Computed values

1T-TaSe2 (P-3m1, No. 164), two-dimensional crystal, 3 layers; rev-vdW-DF2; mean density of states in a window of roughly ±0.2 eV centred on EF: 0.511 states/eV per atom
CoAgAl4 (R-3m); AM05; mean density of states in a window of roughly ±0.2 eV centred on EF: 0.501 states/eV per atom
Be3Ni (I4/mmm, No. 139), (100) facet, 4.7 Å film; DFT-PBEsol; mean density of states in a window of roughly ±0.2 eV centred on EF: 0.388 states/eV per atom
PdNiGe2 (Pmn21), (100) surface, 7.0 Å film; RPBE; mean density of states in a window of roughly ±0.2 eV centred on EF: 0.464 states/eV per atom
Sn (Fm-3m), (110) surface, 8.5 Å film; BLYP; mean density of states in a window of roughly ±0.2 eV centred on EF: 0.659 states/eV per atom
VCoB2 (I-4m2, No. 119), (100) facet, 7.4 Å film; vdW-DF-cx; mean density of states in a window of roughly ±0.2 eV centred on EF: 0.716 states/eV per atom
TiSi, slab cut parallel to the (100) plane, about 7 Å thick, with V for the outermost Ti; DFT-PBEsol; mean density of states in a window of roughly ±0.2 eV centred on EF: 0.893 states/eV per atom; spin polarisation in the vicinity of the Fermi level: 11.88 %; highest spin magnetic moment among all atomic sites: 0.174 μ_B
Nb2AsP (Imm2, No. 44); DFT-PBE; mean density of states in a window of roughly ±0.2 eV centred on EF: 0.168 states/eV per atom
MoSiC2 (P63mc, No. 186), (11-20) facet, 4.7 Å film; DFT-r2SCAN; mean density of states in a window of roughly ±0.2 eV centred on EF: 0.311 states/eV per atom
B20 NiSi, (001) facet, 13.4 Å film; DFT-PBEsol; mean density of states in a window of roughly ±0.2 eV centred on EF: 0.354 states/eV per atom
WGeSi (Ibam, No. 72), (100) facet, 12.0 Å film; DFT-PBEsol; mean density of states in a window of roughly ±0.2 eV centred on EF: 0.668 states/eV per atom
PtSn, slab cut parallel to the (10-10) plane, about 7 Å thick, with Ge for the outermost Sn; DFT-r2SCAN; mean density of states in a window of roughly ±0.2 eV centred on EF: 0.429 states/eV per atom